Calculated properties

Compound; Space group; Case; Method; Result
LaFeSi₃; I4mm, no. 107; -4.5% uniaxial strain along [110], other dimensions held; SCAN; N(E) within ~0.2 eV of E_F 0.423 states/eV per atom
HfTiW₂C₃; Cm, no. 8; -; DFT-r2SCAN; mean Hf-site bond distance (CN = 5) 2.255 Å